Calculated properties

- Hf2Sn2O (P-3m1): DFT-LDA average volume per atom 18.7 Å3/atom
- AgBSe₂ (I4̄2d, #122): GGA-PBEsol average volume per atom 18.6 Å3/atom
- Cu₃Ir₂ (C2/m, #12): DFT-LDA average volume per atom 12.4 Å3/atom
- LaPtGe2Sn (I4mm): OFR2 average volume per atom 21.7 Å3/atom
- SnNi₆Sb (P6̄m2, #187): r²SCAN average volume per atom 12.5 Å3/atom
- AlGa₂As₃ (I4̄m2, #119), (001) plane strained biaxially by -1%: PBEsol+D3(BJ) average volume per atom 22.2 Å3/atom
- AuMgBa₂ (Amm2, #38): r²SCAN average volume per atom 38.5 Å3/atom
- cadmium silicon phosphide chalcopyrite: HSE average volume per atom 21.2 Å3/atom
- AlIn₅As₃P₃ (P3m1, #156): DFT-LDA average volume per atom 25.3 Å3/atom
- Sn₂BaTl₂Te₄ (C2/m, #12), [010] axis strained uniaxially by -3%: r²SCAN average volume per atom 36.6 Å3/atom
- GaAlCu₄S₆ (Cm, #8), (001) plane strained biaxially by +2.4%: HISS average volume per atom 18.8 Å3/atom
- Cu₂YLaO₂Te₂ (P4mm, #99): r²SCAN average volume per atom 19.6 Å3/atom
- Sc2AuAl3 (Pmm2): MACE-MPA-0 (machine-learned potential) average volume per atom 18.6 Å3/atom
- HgLi₂GeS₂Se₂ (C2, #5): PET-OMat-S+D3(BJ) (machine-learned potential) average volume per atom 22.2 Å3/atom
- InGa₂B₂P₅ (Cm, #8): SOGGA11 average volume per atom 17.2 Å3/atom
- Ca₂MgF₆ (P3̄1m, #162), [0001] axis strained uniaxially by -1.5%: DFT-LDA average volume per atom 12.5 Å3/atom